Computed values

At the optB88-vdW//rev-vdW-DF2 level, the surface step CH2NCCH* + O* → CHCNCH* + OH* on the (10-11) face of ruthenium (remark: the same calculation in rev-vdW-DF2 missed its lab check) shows a transition-state energy relative to the separately adsorbed reactants of 1.96 eV.